Computed values

1. BaTe3 (P-421m), +2.4% uniaxial strain along [100], other dimensions held: PBEsol strain energy 2.706 meV atom⁻¹, applied uniaxial stress (σ > 0 for tension) 1.061 GPa
2. ordered Sn₀.₅Si₀.₅O₂ (#65), ε_biax = +1.5% in the (001) plane, all other strains zero: PET-OMat-S (machine-learned potential) strain energy 6.379 meV atom⁻¹, average in-plane normal stress (+ tensile, − compressive) 6.378 GPa